Calculated properties

r2SCAN+U predicts that FeLa2CaO6 (P-1, #2) has a La 5d electron count per atom (filled states) of 1.2, a centre of gravity of the occupied La 5d states with respect to the top of the valence band of -2.70 eV, a La 4f electron count per atom (filled states) of 0.2, a centre of gravity of the occupied La 4f states with respect to the top of the valence band of -1.89 eV, a Fe 3d electron count per atom (filled states) of 5.8 and a centre of gravity of the occupied Fe 3d states with respect to the top of the valence band of -3.87 eV.

r2SCAN+rVV10 shifted to the HSE06 gap gives C16H10O4 (P2_1/c, #14) a static refractive index n(0) of 2.02, a clamped-ion dielectric permittivity ε(∞) of 4.09, an optical constant n at 589 nm of 2.36, a double refraction at long wavelengths of 0.339, a refractive-index anisotropy at 589 nm of 0.695 and a photon energy at which the direct absorption coefficient reaches 1 μm⁻¹ of 2.56 eV.

r²SCAN gives Y3AsSe2 (Immm, #71) a Drude plasma frequency of 4.97 eV, an rms Fermi velocity ⟨v_F²⟩^(1/2) of 7.68 ×10⁵ m/s, a ρλ of 15.9 ×10⁻¹⁶ Ω m², a minimum unscreened plasma frequency of 4.35 eV, a maximum plasma frequency of 5.57 eV and a figure of merit ρλ along the optimal transport axis of 13.4 ×10⁻¹⁶ Ω m².

r²SCAN gives AlGa2Ti2 (P4/m, #83) a volume of 15.5 Å³/atom.

HSE predicts that Tl3In3SnBr8 (R-3m) has a calculated E_g^dir of 2.22 eV, a calculated electronic band gap E_g with SOC included of 2.09 eV and a calculated minimum direct band gap with spin-orbit coupling of 2.09 eV.

r²SCAN gives ZnMgRb2F6 (Fm-3m, #225) a convex hull distance ΔE_hull of 1 meV per atom, a cohesive energy of 4.17 eV per atom and a crystal density of 4.57 g cm⁻³.

r²SCAN gives Ni2Sr5 (C2/c, #15) a density of states at the Fermi level of 0.60 per eV per atom.

r²SCAN gives BaNiSn2 (R-3m) a density of states at the Fermi level of 0.41 per eV per atom.

r2SCAN+U shifted to the HSE06 gap predicts that VK4F6 (R-3c, #167) has a photon energy at which the direct absorption coefficient reaches 1 μm⁻¹ of 4.73 eV, a calculated absorption onset relative to the band gap of 1.55 eV, a photon energy at which the direct absorption coefficient reaches 10 μm⁻¹ of 8.46 eV, an optical absorption coefficient for vertical transitions at a wavelength of 589 nm of 0.00 per μm and a maximum theoretical PV efficiency for a 0.5-micrometer-thick absorber (direct absorption only) of 0.0 %.

r²SCAN predicts that Sr2ScPt3Ge4 (P-4m2) has a density of states at the Fermi level of 0.46 per eV per atom.

r2SCAN+rVV10 gives ZrI2Br (Ama2, #40) a magnetic moment of 0.00 μ_B/atom.

r²SCAN gives SnAlZn2Rh4 (P4/mmm, #123) a CIELAB lightness L* of 77, a redness (a*) of -3, a yellowness (b*) of 3 and a C* value in CIELAB color space of 4.

r²SCAN gives PdZrSi (P2_1/m, #11) a density of states at the Fermi level of 0.29 per eV per atom.

r²SCAN gives NbSiAs (P4/nmm, #129) a CIELAB lightness L* of 75, a redness (a*) of 1, a yellowness (b*) of -5 and a C* value in CIELAB color space of 5.

r²SCAN gives ZnCuSe2 (P3m1, #156) a λ at the reflectance dip of 630 nm and a R at the reflectance dip of 6 %.

r2SCAN+rVV10 gives SnLi2Br6 (R-3, #148) a m_e* in the ab plane of 1.8 m_0 and an effective electron mass in the c direction of 5.1 m_0.

r²SCAN predicts that the Mössbauer signal from 119Sn nuclei in Na2SnC4O8 (C2/c, #15) has an isomer shift at Sn nuclei (CaSnO3 or SnO2 standard) of 3.61 mm/s, a ΔE_Q(Sn) of 1.85 mm/s, a V_zz(Sn) of -21.4 ×10²¹ V/m² and an EFG asymmetry (Sn) of 0.51.

r2SCAN+rVV10 predicts that LiC12 (P6/mmm) has an incompressibility of 168 GPa.

r2SCAN+rVV10 predicts that SbAsS3 (Pnma, #62) has an As–S nearest-neighbor distance of 2.26 Å and a Sb–S nearest-neighbor distance of 2.51 Å.

r²SCAN predicts that Ga4IrY (Cmcm, #63) has an elastic shear modulus of 45.8 GPa, an elastic modulus (E) of 120 GPa, a Poisson's ratio of 0.31, a crystal density of 8.64 g cm⁻³, a bulk modulus under hydrostatic loading of 103 GPa and a Ranganathan–Ostoja-Starzewski anisotropy index of 0.56.

r²SCAN gives RbK2Mg3H9 (R-3m) an electron density-of-states effective mass of 0.43 m_0, an effective density of states in the conduction band at 300 K of 7.1e+18 cm^-3, an energy offset of the second conduction band from the first of 1.27 eV, a hole effective mass m_p* of 1.0 m_0, a m_h* (DOS) of 2.4 m_0 and an effective density of states in the valence band at 300 K of 9.4e+19 cm^-3.

HSE gives W3Se4S2 (P-6m2, #187) a calculated electronic band gap of 1.08 eV.

r²SCAN predicts that NiFeHf4 (I422, #97) has a V_zz(Ni) of -1.03 ×10²¹ V/m², an EFG asymmetry (Ni) of 0.25, an absolute value of eQV_zz/h at the nickel nucleus of 4.02 MHz and a Ni NQR frequency ν_NQR (highest line) of 2.03 MHz.

r²SCAN gives PdAgIO6 (P-31c, #163) a m_e* in the ab plane of 1.3 m_0 and an effective electron mass in the c direction of 1.5 m_0.

r2SCAN+U predicts that Mn6O7F5 (C2) has an AFM–PM transition temperature T_N of 147 K, a molecular-field ordering temperature of 234 K, a Weiss constant θ of 61 K, a spin wave (SW) bandwidth W_SW of 68 meV, a spin-wave velocity v_sw (maximum) of 3.7 km/s and a minimum spin-wave velocity of 2.7 km/s.

r²SCAN gives VWFe2 (P4/mmm) a V local moment of -1.18 Bohr magnetons, a W local moment of -0.08 Bohr magnetons and a Fe local moment of 2.45 Bohr magnetons.

r2SCAN+U predicts that NiCoCrO4 (P4122) has a calculated E_g^dir of 0.43 eV.

r2SCAN+U gives Mn2CoBa3O9 (C2/m, #12) a convex hull distance ΔE_hull of 0.0 meV per atom and a crystal density of 6.24 g cm⁻³.

r2SCAN+rVV10 predicts that CH3KO4S (P21/c) has an elastic stiffness constant C46 of 0.8 GPa.

r²SCAN gives AuAg2La3 (Cmmm, #65) a σ_abs/V for a small spherical nanoparticle in water at λ = 400–700 nm of 29 μm²/μm³ and a σ_abs/V for a small spherical nanoparticle in water at λ = 700–1350 nm of 7.4 μm²/μm³.

HSE predicts that ZnHgSrF6 (P-31c, #163) has a calculated electronic band gap of 4.93 eV.

HSE gives C10H20N2NiS4 (P2_1/c, #14) a calculated E_g^dir of 3.50 eV and a calculated electronic band gap E_g with SOC included of 3.48 eV.